Calculated properties

## gaseous PtO(CH3)2
ωB97M-V//ωB97X-D3(BJ) results
multiplicity of the electronic ground state: 1

## gaseous TiI3
ωB97M-V//ωB97X-D3(BJ) results
multiplicity of the electronic ground state: 2